First-principles data

AlB2 (space group P6/mmm)
functional: DFT-r2SCAN
ρph(300 K) along the best-conducting direction (r2SCAN, SOC-corrected where applicable): 3.53 μΩ cm